First-principles data

[MACE-MPA-0 (machine-learned potential)] ordered Ta0.75Nb0.25C (P-6m2, No. 187): wavenumber of the lowest-lying optical phonon at the Brillouin zone centre (negative if imaginary) = 93.43 cm-1
[DFT-PBEsol] InScO3 (R32, No. 155): calculated Eg^dir = 3.076 eV
[MS2] Co2SrAs2 (I4/mmm, No. 139): average DOS within approximately ±0.2 eV of the Fermi level = 0.532 states/eV per atom, spin polarization ratio near the Fermi energy = 21.65 %, maximum atom-resolved spin moment = 0.653 Bohr magnetons
[DFT (LDA)] ZnMgNBr (R3m, No. 160): V/N = 14.5 A^3/atom
[mBJ] ordered ZnS0.5Se0.5 (P3m1, No. 156), under biaxial strain of +2% in the (0001) plane, other dimensions fixed: reciprocal of the direction-averaged inverse hole effective mass = 0.645 m_0
[DFT-PBEsol] PtKS6I (P312, No. 149): V/N = 26.9 A^3/atom
[DFT-r2SCAN] Al7Cu2Ru5 (P4/mmm, No. 123), (001) plane strained biaxially by +2.4%: lattice parameter a = 3.094 Å, lattice parameter c = 19.88 Å, density = 7.167 g cm⁻³, average distance from each atom to its closest neighbor = 2.583 Å, minimum distance from Ru to its nearest neighbors = 2.534 Å, longest Ru–X distance (X = first-shell neighbor) = 3.094 Å
[DFT-PBE] AgYO2 (P63/mmc, No. 194), (0001) plane strained biaxially by +1.2%: lattice parameter a = 3.574 Å, lattice parameter c = 12.37 Å, density = 5.555 g cm⁻³, average distance from each atom to its closest neighbor = 2.128 Å, minimum distance from Y to its nearest neighbors = 2.303 Å, longest Y–X distance (X = first-shell neighbor) = 2.303 Å
[MACE-MPA-0+D3(BJ) (machine-learned potential)] SnHf2O6 (P-3m1, No. 164): V/N = 10.8 A^3/atom
[vdW-DF] TiVC2 (R-3m), +2% biaxial strain in the (11-20) plane, other dimensions held: average DOS within approximately ±0.2 eV of the Fermi level = 0.456 states/eV per atom, average band velocity magnitude at EF = 3.788 10⁵ m/s
[DFT (LDA)] Sn7Se6Te (C2/m, No. 12) (remark: without LO-TO splitting): highest-frequency Γ mode without LO–TO splitting = 150 cm-1
[WC] Al2BiScO6 (P4/mmm, No. 123) (remark: doubtful: it includes the strain energy of another functional's geometry): formation energy = -2.50 eV per atom
[AM05] ordered Mg0.5Zn0.5O (P3m1, No. 156): average electron effective mass = 0.26 m_0
[DFT-r2SCAN] AlB2-type NbB2 (P6/mmm), -2% uniaxial strain along [0001]: V/N = 9.1 A^3/atom
[MACE-MPA-0 (machine-learned potential)] Pb2ZrBa3O9 (P4/mmm, No. 123) (remark: without LO-TO splitting): highest-frequency Γ mode without LO–TO splitting = 638 cm-1
[DFT-r2SCAN] ordered In0.75Ga0.25 (Cmmm, No. 65): V/N = 24.2 A^3/atom